Calculated properties

formula; space group; system; expt.; theory; remark; result
La5GdPtMg2; Amm2; -; -; DFT-PBEsol; -; "electronic DOS in a window of about ±0.4 eV centered on the Fermi energy 1.519 states/eV per atom; spin polarization ratio near the Fermi energy -21.60 %; highest spin magnetic moment among all atomic sites 6.958 μ_B"
tetragonal C1 Co2 Fe1 Sc1; P4/mmm, #123; Ni(Co), 1 in 12; -; DFT (LDA); -; "electronic DOS in a window of about ±0.4 eV centered on the Fermi energy 0.770 states/eV per atom; spin polarization ratio near the Fermi energy -20.55 %; M_tot per cell 4.455 μ_B; highest spin magnetic moment among all atomic sites 0.454 μ_B"
orthorhombic Bi1 O8 Sc2 W1; Cmmm, #65; V(Sc)^×, 24-atom cell; -; mBEEF; -; electronic DOS in a window of about ±0.4 eV centered on the Fermi energy 0.472 states/eV per atom
ScRh6Ga5; C2/m; Zn substituting for Ga (site 3 of 3), 1 in 15; -; DFT (r2SCAN); -; electronic DOS in a window of about ±0.4 eV centered on the Fermi energy 0.300 states/eV per atom
Ba2Mg3AlGe4; P-4m2; -; -; sX-LDA; -; electronic DOS in a window of about ±0.4 eV centered on the Fermi energy 0.192 states/eV per atom
hexagonal Fe1 Mn5; P-6m2, #187; -; -; PBEsol+SOC; -; "electronic DOS in a window of about ±0.4 eV centered on the Fermi energy 1.097 states/eV per atom; ΔH_mix from the P6/mmm end members Fe and Mn -21.34 meV atom⁻¹"
triclinic Ni2 Pt1 Ru1 Si8; P-1, #2; -; -; hybrid DFT (HSE06); -; electronic DOS in a window of about ±0.4 eV centered on the Fermi energy 0.184 states/eV per atom
Zr3Nb3Pt2; R32; -; -; DFT-PBEsol; -; electronic DOS in a window of about ±0.4 eV centered on the Fermi energy 0.796 states/eV per atom
Au3AgZn4; R-3m; neutral Au vacancy (14-fold site), 32-atom cell; -; WC; -; electronic DOS in a window of about ±0.4 eV centered on the Fermi energy 0.246 states/eV per atom
tetragonal Bi1 Ca1 In2; P4/mmm, #123; Ca(Bi)^×, 32-atom cell; -; DFT (r2SCAN); -; electronic DOS in a window of about ±0.4 eV centered on the Fermi energy 0.428 states/eV per atom
L10 MnAl; -; -; MnAl (τ, P4/mmm): ordered moment 1.94 μB (for Mn); hybrid DFT (HSE06); -; "electronic DOS in a window of about ±0.4 eV centered on the Fermi energy 0.396 states/eV per atom; spin polarization ratio near the Fermi energy -46.78 %; highest spin magnetic moment among all atomic sites 3.667 μ_B"
rhombohedral Ge1 P3 Te4 Y8; R-3m, #166; -; -; DFT (LDA); -; electronic DOS in a window of about ±0.4 eV centered on the Fermi energy 0.328 states/eV per atom
YAl6; P4/nbm; neutral O interstitial, 28-atom cell; -; DFT (LDA); -; electronic DOS in a window of about ±0.4 eV centered on the Fermi energy 0.284 states/eV per atom
trigonal C2 Nb1 Ta1; P-3m1, #164; B(C) (next to 4 Nb and 1 Ta), 1 in 16; -; DFT (r2SCAN); doubtful; electronic DOS in a window of about ±0.4 eV centered on the Fermi energy 0.361 states/eV per atom
MgY2Rh3; P-3m1; Ir substituting for Rh (next to 4 Mg and 4 Y), 1 in 18; -; DFT-PBEsol; -; electronic DOS in a window of about ±0.4 eV centered on the Fermi energy 0.357 states/eV per atom
Ti3W; Cmcm; neutral W-on-Ti antisite (14-fold site), 32-atom cell; -; DFT-PBEsol; -; electronic DOS in a window of about ±0.4 eV centered on the Fermi energy 1.498 states/eV per atom
tetragonal Co2 In1 U2; P4/mbm, #127; Zn(In), 16.7% Zn; -; r2SCAN+rVV10; -; electronic DOS in a window of about ±0.4 eV centered on the Fermi energy 1.734 states/eV per atom
tetragonal Ba1 Ga4; I4/mmm, #139; Ge(Ga) (4-fold site), 1 in 20; -; hybrid DFT (HSE06); -; electronic DOS in a window of about ±0.4 eV centered on the Fermi energy 0.217 states/eV per atom
rhombohedral C4 Hf1 V3; R-3m, #166; v(V)^× (site 1 of 2), 32-atom cell; -; DFT (r2SCAN); -; electronic DOS in a window of about ±0.4 eV centered on the Fermi energy 0.403 states/eV per atom
BaCuGe3; I4mm; La substituting for Ba, 1 in 5; -; PBEsol+D3(BJ); -; electronic DOS in a window of about ±0.4 eV centered on the Fermi energy 0.294 states/eV per atom
orthorhombic Co1 Nb1 Ru3 Ti3; Amm2, #38; -; -; N12; -; "electronic DOS in a window of about ±0.4 eV centered on the Fermi energy 0.715 states/eV per atom; spin polarization ratio near the Fermi energy 13.25 %; highest spin magnetic moment among all atomic sites 1.096 μ_B"
rhombohedral Ge1 Mn3 Ta2; R-3m, #166; -; -; DFT (r2SCAN); -; "electronic DOS in a window of about ±0.4 eV centered on the Fermi energy 0.713 states/eV per atom; spin polarization ratio near the Fermi energy 5.73 %; highest spin magnetic moment among all atomic sites 2.058 μ_B"
tetragonal Ba3 O6 Ti2; I4/mmm, #139; V(Ba)^× (9-fold site), 44-atom cell; -; rev-vdW-DF2; -; electronic DOS in a window of about ±0.4 eV centered on the Fermi energy 0.364 states/eV per atom
MgSn4Se5; C2/m; As substituting for Se (site 2 of 3), 1 in 15; -; DFT-PBEsol; -; electronic DOS in a window of about ±0.4 eV centered on the Fermi energy 0.228 states/eV per atom
Nb2V2B3; C2/m; -; -; DFT (LDA); -; electronic DOS in a window of about ±0.4 eV centered on the Fermi energy 0.482 states/eV per atom
cubic Co2 Li1 O4; Fd-3m, #227; V(O)^×, 28-atom cell; -; BEEF-vdW; -; "electronic DOS in a window of about ±0.4 eV centered on the Fermi energy 0.813 states/eV per atom; spin polarization ratio near the Fermi energy -48.33 %; M_tot per cell 3.947 μ_B; highest spin magnetic moment among all atomic sites 0.630 μ_B"
monoclinic Au2 Pd1 Sn2; C2/c, #15; -; -; DFT-PBEsol; -; electronic DOS in a window of about ±0.4 eV centered on the Fermi energy 0.347 states/eV per atom
trigonal Ag8 Cu1 In3; P3m1, #156; Ag(Cu)^×, 48-atom cell; -; DFT-PBEsol; doubtful; electronic DOS in a window of about ±0.4 eV centered on the Fermi energy 0.281 states/eV per atom
orthorhombic Au1 Cu4 Hg1 S8 Sb2; Amm2, #38; -; -; DFT-PBEsol; -; "electronic DOS in a window of about ±0.4 eV centered on the Fermi energy 0.349 states/eV per atom; AuCu2SbS4–HgCu2SbS4 mixing energy (I-42m endmembers as reference) 2.490 meV atom⁻¹"
tetragonal Mo1 Sn1 W1; I4/mmm, #139; -; -; hybrid DFT (HSE06); -; electronic DOS in a window of about ±0.4 eV centered on the Fermi energy 0.261 states/eV per atom
Pt4Pd3Sb; C2/m; Pb substituting for Sb, 1 in 4; -; r2SCAN+rVV10+SOC; doubtful: the k-mesh, or the interpolation on it, may be too coarse; electronic DOS in a window of about ±0.4 eV centered on the Fermi energy 0.908 states/eV per atom
rhombohedral Ag1 Mg4 Pd2 Rh1; R-3m, #166; V(Ag)^×, 32-atom cell; -; hybrid DFT (HSE06); -; electronic DOS in a window of about ±0.4 eV centered on the Fermi energy 0.331 states/eV per atom